A Zn atom (bonded to 4 O; 3.97 Å from the defect) at an O vacancy holding one H (charge -1; as H on metal; the missing O was bonded to 1 In, 2 Ga and 1 Zn; nearest metals Zn at 1.6 Å, Ga at 2.0 Å, Ga at 2.1 Å, In at 2.5 Å and Ga at 2.9 Å) in amorphous phase of In-Ga-Zn-O with 2:3:1 cation stoichiometry was studied in DFT-r2SCAN (remark: such values missed their lab check; a learned potential made the glass; it may ionize in a larger cell; metals trap two of the electrons, and in HSE06 such forms are almost never as stable as charge +1), where its quadrupole coupling C_Q of ⁶⁷Zn equals 25.5 MHz and its field-gradient asymmetry η equals 0.38.
A Zn atom (bonded to 3 O and 1 H; to 4 O without the defect; 1.73 Å from the defect) at an O vacancy holding one H (charge +1; as H on metal; the missing O was bonded to 2 In and 2 Zn; nearest metals Zn at 1.9 Å, Zn at 2.0 Å, In at 2.2 Å, In at 2.4 Å and Ga at 3.3 Å) in amorphous phase of In-Ga-Zn-O with 5:1:3 cation stoichiometry was studied in LAK on r2SCAN geometries (remark: such values missed their lab check; a learned potential made the glass), where its quadrupole coupling C_Q of ⁶⁷Zn equals 19.8 MHz.
Within LAK on r2SCAN geometries, a Zn atom (bonded to 3 O and 1 H; to 4 O without the defect; 1.76 Å from the defect) at an O vacancy holding two H (charge 0; as two H on metals; the missing O was bonded to 1 In and 2 Zn; nearest metals Zn at 1.9 Å, In at 2.1 Å, Zn at 2.1 Å, Zn at 2.8 Å and Zn at 3.0 Å) in amorphous phase of In-Ga-Zn-O with 5:1:6 cation stoichiometry (remark: such values missed their lab check; a learned potential made the glass; includes a lasting rearrangement of the glass) is found to have a quadrupole coupling C_Q of ⁶⁷Zn of -39.4 MHz.
Within LAK on r2SCAN geometries, a Zn atom (with a share of the trapped electrons; neighbours O at 1.87 and 2.02 Å; nearest metal Zn at 2.44 Å; 3.09 Å from the defect) at interstitial H (charge -1; as a hydroxyl; nearest metals Zn at 2.4 Å, Zn at 2.5 Å, Zn at 2.5 Å, Zn at 2.8 Å and Zn at 3.1 Å) in amorphous Ga-Zn oxide (Ga:Zn = 1:5) (remark: such values missed their lab check; a learned potential made the glass; it may ionize in a larger cell; metals trap two of the electrons, and in HSE06 such forms are almost never as stable as charge +1) is found to have a quadrupole coupling C_Q of ⁶⁷Zn of 36.8 MHz and a field-gradient asymmetry η of 0.71.
Within LAK on r2SCAN geometries, a Zn atom (bonded to 4 O and 1 H; to 5 O without the defect; 1.69 Å from the defect) at an O vacancy holding one H (charge -1; as H on metal; the missing O was bonded to 1 Ga and 2 Zn; nearest metals Ga at 1.6 Å, Zn at 1.7 Å, Zn at 2.3 Å, Zn at 3.1 Å and Zn at 3.2 Å) in amorphous phase of In-Ga-Zn-O with 1:1:4 cation stoichiometry (remark: such values missed their lab check; a learned potential made the glass; metals trap two of the electrons, and in HSE06 such forms are almost never as stable as charge +1) is found to have a quadrupole coupling C_Q of ⁶⁷Zn of -27.2 MHz.
Within LAK on r2SCAN geometries, a Zn atom (bonded to 4 O at 1.93 to 2.11 Å) in a-In-Zn-O (cation ratio In:Zn = 5:1) (sample 5, generated by quenching, no defect introduced) (remark: such values missed their lab check; a learned potential made the glass) is found to have a quadrupole coupling C_Q of ⁶⁷Zn of 13.8 MHz.
A Zn atom (bonded to 4 O; 2.55 Å from the defect) at interstitial H (charge +1; as a hydroxyl; nearest metals Zn at 2.4 Å, Zn at 2.5 Å, Zn at 2.5 Å, Zn at 2.6 Å and In at 2.7 Å) in a-In-Zn-O (cation ratio In:Zn = 1:5) was studied in HSE06 on r2SCAN geometries (remark: such values missed their lab check; a learned potential made the glass), where its quadrupole coupling C_Q of ⁶⁷Zn equals -16.0 MHz.
Within LAK on r2SCAN geometries, a Zn atom (bonded to 4 O; 3.59 Å from the defect) at an O vacancy holding one H (charge +1; as H on metal; the missing O was bonded to 1 In, 1 Ga and 1 Zn; nearest metals Zn at 1.8 Å, In at 2.0 Å, Ga at 2.5 Å, Ga at 3.3 Å and In at 3.7 Å) in a-InGaZnO₄ (cooling rate 3 K/ps) (remark: such values missed their lab check; a learned potential made the glass) is found to have a quadrupole coupling C_Q of ⁶⁷Zn of 22.8 MHz.